According to DFT-r2SCAN, Co2Al9 intermetallic [P21/c] has a root-mean-square band velocity at EF of 4.81 10⁵ m/s, an a-axis plasma energy ħω_p of 3.84 eV, an intraband plasma frequency for b-axis polarisation of 2.41 eV and a Drude plasma frequency for E ∥ c of 3.02 eV.
At the DFT-r2SCAN level, RbNi2Al9 intermetallic [P6/mmm] shows a root-mean-square band velocity at EF of 6.51 10⁵ m/s, an a-axis plasma energy ħω_p of 2.88 eV, an intraband plasma frequency for b-axis polarisation of 2.88 eV and a Drude plasma frequency for E ∥ c of 4.80 eV.
According to DFT-r2SCAN, CeCuAl [P-62m] has a root-mean-square band velocity at EF of 1.80 10⁵ m/s, an a-axis plasma energy ħω_p of 1.62 eV, an intraband plasma frequency for b-axis polarisation of 1.62 eV and a Drude plasma frequency for E ∥ c of 2.89 eV.
At the DFT-r2SCAN level, Ag5Al4 [P-1] shows a root-mean-square band velocity at EF of 10.75 10⁵ m/s, an a-axis plasma energy ħω_p of 5.79 eV, an intraband plasma frequency for b-axis polarisation of 5.70 eV and a Drude plasma frequency for E ∥ c of 6.28 eV.
According to DFT-r2SCAN, LaIr2Al9 intermetallic [I41/amd] has a root-mean-square band velocity at EF of 3.14 10⁵ m/s, an a-axis plasma energy ħω_p of 1.84 eV, an intraband plasma frequency for b-axis polarisation of 1.84 eV and a Drude plasma frequency for E ∥ c of 3.32 eV.
At the DFT-r2SCAN level, Cu2Si [Fm-3m] shows a root-mean-square band velocity at EF of 11.19 10⁵ m/s, an a-axis plasma energy ħω_p of 9.23 eV, an intraband plasma frequency for b-axis polarisation of 9.23 eV and a Drude plasma frequency for E ∥ c of 9.23 eV.
According to DFT-r2SCAN, Ni5Si [Cmmm] has a root-mean-square band velocity at EF of 3.18 10⁵ m/s, an a-axis plasma energy ħω_p of 4.42 eV, an intraband plasma frequency for b-axis polarisation of 4.39 eV and a Drude plasma frequency for E ∥ c of 5.09 eV.
According to DFT-r2SCAN, La2Rh2Zn intermetallic [C2/c] has a root-mean-square band velocity at EF of 3.29 10⁵ m/s, an a-axis plasma energy ħω_p of 2.67 eV, an intraband plasma frequency for b-axis polarisation of 2.61 eV and a Drude plasma frequency for E ∥ c of 2.48 eV.
According to DFT-r2SCAN, Mg2Co3Si [R-3m] has a root-mean-square band velocity at EF of 2.84 10⁵ m/s, an a-axis plasma energy ħω_p of 3.06 eV, an intraband plasma frequency for b-axis polarisation of 3.06 eV and a Drude plasma frequency for E ∥ c of 3.09 eV.
According to DFT-r2SCAN, TaNi3Ir4 intermetallic [I4/mmm] has a root-mean-square band velocity at EF of 3.22 10⁵ m/s, an a-axis plasma energy ħω_p of 4.80 eV, an intraband plasma frequency for b-axis polarisation of 4.80 eV and a Drude plasma frequency for E ∥ c of 3.32 eV.
At the DFT-r2SCAN level, Y2Cu2Sn intermetallic [P4/mbm] shows a root-mean-square band velocity at EF of 4.84 10⁵ m/s, an a-axis plasma energy ħω_p of 2.80 eV, an intraband plasma frequency for b-axis polarisation of 2.80 eV and a Drude plasma frequency for E ∥ c of 5.53 eV.
At the DFT-r2SCAN level, TcCuAl2 intermetallic [P4/mmm] shows a root-mean-square band velocity at EF of 6.62 10⁵ m/s, an a-axis plasma energy ħω_p of 5.02 eV, an intraband plasma frequency for b-axis polarisation of 5.02 eV and a Drude plasma frequency for E ∥ c of 5.08 eV.